{"compound": "bare m-ZrO2(-111) surface", "system": "surface Zr atom (bonded to 6 O, and to Cl of the adsorbate; 0.8 Å below the adsorbate-free surface's top heavy atom; one of 2 alike) beside reacted SiMe3Cl (split into C3H9Si (on O) and Cl (on Zr)), surface coverage 0.75 nm⁻²", "method": "r2SCAN on r2SCAN+rVV10 geometries", "remark": "other products may be lower", "Bader effective charge of zirconium in the ground state [e]": 2.64, "q_Bader(Zr) with the core hole (hole charge included) [e]": 2.68, "range of initial-state Zr 3d5/2 core-level shifts among like atoms (max − min) [eV]": 0.14}